Calculated properties

Ba5InSi2 (space group I4/mcm), neutral Si vacancy, 32-atom cell / r²SCAN / average DOS within approximately ±0.4 eV of the Fermi level 0.761 states/eV per atom
tetragonal AlAu₄Ti₃(100) slab (space group I4/mmm, tetragonal), film thickness 8.8 Å / GGA-PBEsol / average distance from each atom to its closest neighbor 2.674 Å / distance between the top and bottom atomic planes of the slab 6.790 Å / minimum nearest-neighbour distance 2.615 Å
Tl2PdBr4 (space group P4/mmm), neutral Tl vacancy, 28-atom cell, from the pure elements / rSCAN (remark: doubtful: it includes the strain energy of another functional's geometry) / energy of formation 2.43 eV
tetragonal AuIrHf₄(110) slab (space group P4/mmm, tetragonal), film thickness 9.1 Å / r²SCAN / calculated bandgap energy 0.00 eV
trigonal HfAg₂Cl₆ (space group P3̄1m, trigonal), nanosheet, layer number N = 1 / HSE06+BSE / binding energy E_bind of the lowest momentum-direct exciton 1.896 eV / photon energy of the first optically allowed exciton resonance 2.559 eV
triclinic Te₂O₃F₂ (space group P1̄, triclinic), selenium-for-oxygen substitution (SeO) (site 3 of 3), 1-in-12 replacement / GGA-PBEsol (remark: doubtful: it includes the strain energy of another functional's geometry) / substitution energy E_sub 2.80 eV
monoclinic BiYO₄(001) slab (space group P2/c, monoclinic), film thickness 10.9 Å / DFT-LDA / calculated bandgap energy 1.01 eV
orthorhombic ordered Cd₀.₂₅Zn₀.₇₅S(010) slab (space group Pmn2₁, orthorhombic), film thickness 13.4 Å / Stillinger-Weber (force field) / surface energy per unit area 0.92 J m-2